Simulation summary

| Compound | Symmetry | System | Theory | Remark | Result | expt. |
|---|---|---|---|---|---|---|
| cubic MgCuSn(110) | F-43m | film thickness 11.0 Å | PET-MAD-S 1.6 (machine-learned potential) | - | surface formation energy 1.07 J/m^2 | - |
| palladium | - | (111) surface slab, roughly 9 Å in thickness, outermost Pd sites occupied by Co | DFT-PBE | - | net magnetization 1.14 Bohr magnetons per atom | - |
| wolframite nickel tungstate | - | - | hybrid DFT (HSE06) | - | theoretical band gap 3.20 eV | band gap 2.97 eV (wolframite) |
| Mg4CdS5 | Cm | neutral Li interstitial, 30-atom cell | DFT (LDA) | doubtful | net spin magnetization integrated over the cell 0.003 μ_B; maximum local spin moment 0.000 μ_B | - |
| orthorhombic In₄NSb₃ | Amm2 | - | revPBE | - | density of states N(E) averaged over approximately EF ± 0.4 eV 0.302 states/eV per atom | - |
| orthorhombic Ba₂CoO₄ | Pnma | V_O× (5-fold site), calculated in a cell of 28 atoms | DFT (r2SCAN) | not the ground state | net spin magnetization integrated over the cell 18 μ_B; maximum local spin moment 2.859 μ_B | - |
| zinc-blende GaP | F-43m | (110) surface, 7.7 Å film | MS2 | doubtful: it includes the strain energy of another functional's geometry | surface formation energy 0.87 J/m^2 | surface energy 1.5 J/m² (single crystal, (110) face, indentation bend fracture) |
| hexagonal Nb₃CN₂(11-20) | P-6m2 | film thickness 6.0 Å | DFT-PBE | - | surface formation energy 2.70 J/m^2 | - |
| orthorhombic SnGeO₄(100) | Cmmm | film thickness 12.9 Å | DFT-PBEsol | - | electron affinity (EA) 7.20 eV | - |
| rhombohedral GeSnSTe | R3m | - | DFT-PBE | - | unit-cell parameter a 4.168 angstrom; c-axis length 21.96 angstrom | - |
| orthorhombic CoPt₂Ni₂(010) | Imm2 | film thickness 3.6 Å | DFT (r2SCAN) | - | net magnetization 0.94 Bohr magnetons per atom | - |
| monoclinic Ta₃W₃C₅ | Cm | - | DFT-PBEsol | - | volumetric mass density 15.37 g/cm3; average nearest-neighbor distance 2.142 angstrom; unit-cell parameter a 5.355 angstrom; lattice constant b 9.288 angstrom; c-axis length 5.332 angstrom; conventional-cell β 109.8 degrees | - |
| orthorhombic molybdenum diphosphide(010) | Cmc2₁ | film thickness 16.7 Å | DFT-PBE | - | density of states N(E) averaged over approximately EF ± 0.2 eV 0.226 states/eV per atom | - |
| tetragonal Ti₂CN | P4/mmm | O_N, x_O = 10% | DFT-PBE | - | unit-cell parameter a 3.036 angstrom; c-axis length 4.290 angstrom; mean dopant–neighbour distance over the 6 closest atoms 2.228 angstrom; ΔV_atom/V_atom 0.232 % | - |
| α-Bi2O3 | P21/c | (010) surface, 8.1 Å film | rSCAN | - | electron affinity (EA) 2.57 eV | - |
| tetragonal tungsten disilicide(110) | - | film thickness 20.4 Å | PET-MAD-S 1.6 (machine-learned potential) | - | surface formation energy 2.24 J/m^2 | - |
| rock-salt LiBr | Fm-3m | (001) surface, 8.1 Å film | revPBE+D3(BJ) | - | surface formation energy 0.44 J/m^2 | - |
| orthorhombic Mg₂ZnO₃ | Immm | N_O (site 1 of 2), 1 in every 15 substituted | DFT-PBEsol | - | unit-cell parameter a 2.994 angstrom; lattice constant b 4.248 angstrom; c-axis length 8.979 angstrom; mean dopant–neighbour distance over the 6 closest atoms 2.113 angstrom; ΔV_atom/V_atom 0.486 % | - |
| hexagonal lead sulfide(10-10) | P6₃mc | film thickness 7.1 Å | DFT (LDA) | - | ionisation energy 5.25 eV | PbS (Fm-3m): ionisation energy 5 eV (photoemission threshold) |
| monoclinic Ge₂SiP₃ | Cm | freestanding sheet, 1 monolayer | DFT (LDA) | - | electron affinity (EA) 4.07 eV | - |
| rhombohedral SnSb₂S₂Te₂ | R-3m | V_Sb×, relative to the pure elements, supercell of 28 atoms | DFT (LDA) | doubtful: it includes the strain energy of another functional's geometry | formation energy E_f 1.07 eV | - |
| tetragonal Hf₅CN₄ | I4/m | V_Hf× (next to 2 C and 4 N), relative to the pure elements, supercell of 30 atoms | DFT-PBEsol | - | formation energy E_f 3.82 eV | - |
| orthorhombic Fe₂PtNi | Cmmm | V_Pt×, relative to the pure elements, supercell of 32 atoms | MACE-MPA-0 (machine-learned potential) | - | formation energy E_f 2.36 eV | - |
| rhombohedral LiInAsCl(11-20) | R3m | film thickness 8.4 Å | revPBE | - | surface formation energy 0.33 J/m^2 | - |